With r2SCAN, we obtain for a substitutional Ca impurity in Al [Fm3̄m] an atomic magnetic moment of calcium of 0 Bohr magnetons, an Ω_rel of 17.6 Å3 and a shortest Ca-Al interatomic distance of 2.94 Å.